Calculated properties

DFT-r2SCAN gives Ca3 Ir1 La1 (space group Pm-3m, cubic) a median-to-maximum ratio of the plasma frequencies along the three principal axes of 1, an α_sol (flat surface) of 46 %, a luminous transmittance in daylight (10 nm film) of 28 %, a −ε1/ε2 at 633 nm of 0.00, a R(633 nm) of 48 % and a reflectance difference between polarizations at 633 nm of 0 points. DFT-r2SCAN gives Bi1 La2 O2 (space group Cmcm, orthorhombic) (remark: only rough, in a semimetal) a median-to-maximum ratio of the plasma frequencies along the three principal axes of 0.94. r2SCAN+rVV10 gives La1 Si16 Sr7 (space group Cmmm, orthorhombic) a median-to-maximum ratio of the plasma frequencies along the three principal axes of 0.77, an α_sol (flat surface) of 37 %, a luminous transmittance in daylight (10 nm film) of 58 %, a −ε1/ε2 at 633 nm of 1.48, a R(633 nm) of 62 % and a reflectance difference between polarizations at 633 nm of 54 points. DFT-r2SCAN gives InBi (space group I41md) a median-to-maximum ratio of the plasma frequencies along the three principal axes of 1, an α_sol (flat surface) of 25 %, a luminous transmittance in daylight (10 nm film) of 12 %, a −ε1/ε2 at 633 nm of 0.62, a R(633 nm) of 75 % and a reflectance difference between polarizations at 633 nm of 1 points.